Computed values

Q: What does GGA-PBEsol give for Sm5NiBi3 [P63/mcm] (remark: 4f moments left out)?
A: The net magnetization is 0.00 Bohr magnetons per atom.

Task: estimate the r2SCAN+rVV10 result for LuBiSe3 [Fddd].
Answer: net magnetization 0.00 Bohr magnetons per atom

Q: What does GGA-PBE give for ZrTiO4 [P2/c]?
A: The net magnetization is 0.00 Bohr magnetons per atom.

Task: estimate the r²SCAN result for rhombohedral PbMgF6 [R-3].
Answer: net magnetization 0.00 Bohr magnetons per atom